Computed values

Al2TeO6 (space group P321) by DFT-r2SCAN -> nearest neighbours (Al–O) 1.88 Å, nearest neighbours (Te–O) 1.91 Å
YIr2GaSi (space group P4/nmm) by DFT-r2SCAN -> nearest neighbours (Ir–Si) 2.34 Å, nearest neighbours (Ir–Ga) 2.54 Å, nearest neighbours (Y–Ir) 3.09 Å
Hf3VMn8 (space group Cm) by DFT-r2SCAN -> nearest neighbours (Mn–Mn) 2.46 Å, nearest neighbours (V–Mn) 2.85 Å, nearest neighbours (Hf–Mn) 2.86 Å
Li2PdNpO6 (space group R3) by DFT-r2SCAN -> nearest neighbours (Li–O) 1.98 Å, nearest neighbours (Pd–O) 1.99 Å, nearest neighbours (Np–O) 2.05 Å